Calculations on monoclinic Cd₂BeZnS₃Se in Pm with DFT-LDA (remark: doubtful: it includes the strain energy of another functional's geometry) yield an energy of mixing from Cd2Zn2S3Se and Cd2Be2S3Se in the Amm2 structure of 11.68 meV/atom.